DFT results

According to r²SCAN+rVV10, a vacuum-separated ZrO$_2$ (100) slab containing 8 cation planes and constructed from the tetragonal structure (space group P42/nmc) (Miller indices referred to a 3.6 × 3.6 × 5.2 Å cell, under +3% biaxial strain, clean surfaces) (remark: this method missed its lab check; the film left that phase as it relaxed, and what it became depends on the search) has a cation interlayer relaxation Δd_1,2 vs. bulk (counted from the surface inward, top and bottom averaged) of -39.5 %, a cation interlayer relaxation Δd_2,3 vs. bulk (counted from the surface inward, top and bottom averaged) of 43.0 %, a cation interlayer relaxation Δd_3,4 vs. bulk (counted from the surface inward, top and bottom averaged) of -31.1 % and a cation interlayer relaxation Δd_4,5 vs. bulk (counted from the surface inward, top and bottom averaged) of 37.4 %. At the r²SCAN+rVV10 level, a slab model of the monoclinic Hf$_{0.5}$Zr$_{0.5}$O$_2$ ($\bar{1}$01) surface (P21/c, free-standing, 8 cation layers) (Hf/Zr/Hf/Zr plane sequence, 1 O replaced per side per 35 Å² cell, with 2 F for every O removed) (remark: not checked against measurements) shows a cation interlayer relaxation Δd_1,2 vs. bulk (counted from the surface inward, top and bottom averaged) of -6.4 %, a cation interlayer relaxation Δd_2,3 vs. bulk (counted from the surface inward, top and bottom averaged) of 4.0 %, a cation interlayer relaxation Δd_3,4 vs. bulk (counted from the surface inward, top and bottom averaged) of 0.5 % and a cation interlayer relaxation Δd_4,5 vs. bulk (counted from the surface inward, top and bottom averaged) of 0.2 %. At the r²SCAN+rVV10 level, a substrate-free HfO$_2$ film with a thickness of 6 cation layers, cut parallel to the (100) plane of the polar Pca21 crystal (polar axis [001], HF-covered surfaces (2 HF/25 Å² each)) (remark: not checked against measurements) shows a cation interlayer relaxation Δd_1,2 vs. bulk (counted from the surface inward, top and bottom averaged) of 0.4 %, a cation interlayer relaxation Δd_2,3 vs. bulk (counted from the surface inward, top and bottom averaged) of 0.0 % and a cation interlayer relaxation Δd_3,4 vs. bulk (counted from the surface inward, top and bottom averaged) of 0.0 %.